DFT results

We ran DFT-LDA on tetragonal ordered Sn₀.₅Ge₀.₅O₂ [P-42₁m, #113] (remark: doubtful: it includes the strain energy of another functional's geometry) and found that its ΔE_f is -1.98 eV atom⁻¹.

When monoclinic AlGa₅P₆ [Cm, #8] is calculated with HSE06@PBE, the theoretical energy gap is 2.33 eV.